| Compound | Space group | System | Theory | Remark | Net spin moment of the cell [μB] | Largest spin moment on one atom [μB] |
|---|---|---|---|---|---|---|
| rhombohedral Al3 Ga1 Mg2 O8 | R3m | neutral Mg antisite on the Al site (Mg(Al)), 56-atom cell | TASK | - | 0.999 | 0.165 |
| monoclinic Mo2 S7 Te1 W2 | Pm | substitutional Bi impurity at the Mo site (Bi(Mo)) (next to 5 S and 1 Te), 1 in 4 | PBEsol | doubtful | 0.000 | 0.000 |
| orthorhombic beryllium silicon nitride | - | substitutional Au impurity at the Be site (Au(Be)), 1 in 8 | MVS | - | 0.998 | 0.474 |
| tetragonal Ba3SiO5 (tribarium silicate) | I4/mcm | substitutional Be impurity at the Si site (Be(Si)), 1 in 4 | r²SCAN+rVV10 | - | 2 | 0.386 |
| orthorhombic In2 Mo1 O8 Sb1 | Cmmm | neutral O vacancy (V(O)) (next to 1 In, 1 Mo and 1 Sb), 24-atom cell | r²SCAN | not the ground state; doubtful | 0.000 | 0.574 |
| Al7P3As4 | R3m | neutral P vacancy (site 1 of 3), 56-atom cell | r²SCAN | doubtful: the moment doesn't fit the electron count, so bands are partly filled on this k-mesh | 0.778 | 0.075 |
| orthorhombic WO3 (tungsten trioxide) | Pbcn | substitutional vanadium impurity at the W site, 1 in 8 | SCAN+rVV10 | doubtful | 0.334 | 0.076 |
| In4AlAs3Sb2 | P1 | Hf substituting for In (site 2 of 4), 1 in 12 | PBEsol | doubtful | 0.469 | 0.160 |
| Rb3TaS2Se2 | Fmm2 | As substituting for S, 25% As | HLE17 | - | 0.997 | 0.405 |
| cubic AlN (aluminum nitride) | F-43m | substitutional Na impurity at the Al site (Na(Al)), 1 in 27 | optB88-vdW | - | 1.999 | 0.265 |
| cubic cadmium sulfide | F-43m | substitutional Cr impurity at the Cd site (Cr(Cd)), 1 in 16 | r²SCAN | - | 4 | 3.513 |
| monoclinic Cr1 F5 Mn1 | C2/c | substitutional Ga impurity at the Mn site (Ga(Mn)), 1 in 4 | r²SCAN+rVV10 | - | 28 | 4.330 |
| monoclinic Al1 N6 Sc2 Y3 | C2/m | neutral Y vacancy (V(Y)) (site 1 of 2), 36-atom cell | r²SCAN+D3(BJ)-ATM | doubtful: the moment doesn't fit the electron count, so bands are partly filled on this k-mesh | 1.602 | 0.313 |
| YSc3Al2N6 | P-3m1 | neutral Y vacancy, 48-atom cell | r²SCAN | doubtful: the moment doesn't fit the electron count, so bands are partly filled on this k-mesh | 2.172 | 0.192 |
| rhombohedral BiAlO3 | R3c | Pd substituting for Al, 1 in 8 | r²SCAN+rVV10 | - | 1 | 0.611 |
| trigonal Al1 N3 Sc1 Y1 | P3m1 | substitutional Zn impurity at the Al site (Zn(Al)) (site 1 of 2), 1 in 8 | PBEsol | doubtful: the moment doesn't fit the electron count, so bands are partly filled on this k-mesh | 0.566 | 0.057 |